magnesium iron fluoride MgFeF4 (Cmmm, orthorhombic), point defect V_Mg (q = 0), 24-atom cell, chemical potentials of the pure elements by DFT-PBE (remark: doubtful: it includes the strain energy of another functional's geometry) -> formation enthalpy 4.20 eV
ZrTi4N5 (C2/m), neutral Ti vacancy (site 2 of 2), 30-atom cell, from the pure elements by DFT-PBE (remark: doubtful: it includes the strain energy of another functional's geometry) -> formation enthalpy 3.05 eV